Calculated properties

r2SCAN meta-GGA predicts that tetragonal Cu$_2$BaSe$_2$ (I4/mmm) has an effective hole mass parallel to the ab plane of 1.4 m_0 and a hole effective mass along the c axis of 1.3 m_0.
r2SCAN+rVV10 gives monoclinic LaNI (C2/m) an a-axis hole mass m$_h$,a of 0.34 m_0, a b-axis hole mass m$_h$,b of 2.2 m_0 and an out-of-plane hole effective mass (⊥ ab) of 18 m_0.
r2SCAN+U gives Pr2NiZrO6 (P21/c) a hole effective mass at 26° from [101] of 8.0 m_0, a b-axis hole mass m$_h$,b of 9.3 m_0 and a hole effective mass at 9° from [10−1] of 23 m_0.
r2SCAN+U gives triclinic W$_2$Cr$_3$Mn$_3$O$_{16}$ (P1) a hole effective mass at 3° from [1−10] of 1.1 m_0 and a hole effective mass at 3° from [110] of 1.8 m_0.
r2SCAN+rVV10 gives triclinic C$_{14}$H$_{28}$Al$_4$B$_2$Br$_{14}$N$_4$ (P-1) a valence-band hole effective mass at an angle of 17° to c of 12 m_0, a hole effective mass at 20° from [1−10] of 17 m_0 and a hole effective mass at 14° from [110] of 25 m_0.
r2SCAN meta-GGA gives monoclinic CsRbI$_2$O$_6$ (Pm) an out-of-plane hole effective mass (⊥ ab) of 0.70 m_0, a b-axis hole mass m$_h$,b of 1.1 m_0 and an a-axis hole mass m$_h$,a of 1.3 m_0.
r2SCAN meta-GGA gives Sr2MgO2Cl2 (I4/mmm) an effective hole mass parallel to the ab plane of 1.2 m_0.
r2SCAN+rVV10 gives monoclinic In$_2$Se$_5$ (C2/c) a b-axis hole mass m$_h$,b of 1.0 m_0 and an a-axis hole mass m$_h$,a of 1.5 m_0.
r2SCAN+rVV10 predicts that trigonal Au$_2$RbCs$_3$H$_6$ (P-3m1) has an effective hole mass parallel to the ab plane of 0.74 m_0 and a hole effective mass along the c axis of 1.2 m_0.
r2SCAN+rVV10 predicts that CsCuCl3 (P6122) has an effective hole mass parallel to the ab plane of 11 m_0 and a hole effective mass along the c axis of 16 m_0.
r2SCAN+rVV10 predicts that K2ZrCl4F2 (C2/m) has a b-axis hole mass m$_h$,b of 1.0 m_0, a hole effective mass along the c axis of 1.4 m_0 and a hole effective mass perpendicular to the bc plane of 12 m_0.
r2SCAN+rVV10 predicts that BaMn2Bi2 (I4/mmm) has an effective hole mass parallel to the ab plane of 2.0 m_0 and a hole effective mass along the c axis of 0.24 m_0.
r2SCAN+U predicts that orthorhombic V$_5$O$_9$B (Cmc2$_1$) has a b-axis hole mass m$_h$,b of 10 m_0, an a-axis hole mass m$_h$,a of 15 m_0 and a hole effective mass along the c axis of 15 m_0.
r2SCAN+U gives tetragonal CrFeMnO$_4$ (P4$_1$22) an effective hole mass parallel to the ab plane of 8.1 m_0 and a hole effective mass along the c axis of 3.3 m_0.
r2SCAN+U predicts that tetragonal Pa$_2$FeNiO$_8$ (I-4) has an effective hole mass parallel to the ab plane of 1.2 m_0 and a hole effective mass along the c axis of 1.1 m_0.
r2SCAN+rVV10 gives La7CoCl12 (R-3) an effective hole mass parallel to the ab plane of 2.4 m_0 and a hole effective mass along the c axis of 7.3 m_0.